1. AlNaSi3O8 (space group C2, monoclinic), element: Na: a learned potential, harmonic, on a structure that the potential relaxed and DFT didn't lowest cell-doubling zone-boundary phonon frequency (MLIP, imaginary modes shown as negative) 45 1/cm